First-principles data

lead-tin yellow type I (Pb₂SnO₄) (space group P4₂/mbc) was studied in r2SCAN meta-GGA (remark: without LO-TO splitting), where its highest zone-center phonon equals 615 cm⁻¹.